## Cd<sub>2</sub>ZnS<sub>2</sub>Se (Imm2)
GLLB-SC results
hole effective mass (harmonic mean over directions): 0.341 m_e

## TiCo<sub>2</sub> (I4<sub>1</sub>/amd)
SOGGA results
net spin moment: 0.1 μ_B/atom